formula & case & functional & calculated direct band gap [eV] \\
\hline
low-cristobalite BeF2 & (001) surface plane, 6.6 Å film & WC & 6.879 \\